a free-standing (100) film of 6 cation layers cut from antipolar orthorhombic (Pbca) Hf0.5Zr0.5O2 (indexed on a 10.0 × 5.2 × 5.1 Å cell, Hf and Zr in alternate planes, with 2 HCl taken up on each face per 27 Å² cell) was studied in r2SCAN+rVV10 (remark: not checked against measurements; the bare film is only metastable; sensitive to the arrangement of H), where its change in ionisation energy from the bare film (from the bulk band edge, mean of both faces) equals 1.02 eV.
a Pca2_1 HfO<sub>2</sub> (100) slab in vacuum (6 cation layers) (polar axis c, with 1 H2O taken up on each face per 25 Å² cell) was studied in HSE06 on r2SCAN+rVV10 geometries (remark: not checked against measurements; the bare film is only metastable; sensitive to the arrangement of H), where its change in ionisation energy from the bare film (from the bulk band edge, mean of both faces) equals -0.81 eV.
Within HSE06 on r2SCAN+rVV10 geometries, a Pca2_1 ZrO<sub>2</sub> (101) slab in vacuum (8 cation layers) (polar axis c, with 1 × (F⁻ added on the positive face and H⁺ added on the negative face) per 37 Å² cell) (remark: not checked against measurements; the bare film is only metastable; sensitive to the arrangement of H) is found to have a change in ionisation energy from the bare film (from the bulk band edge, mean of both faces) of -0.29 eV.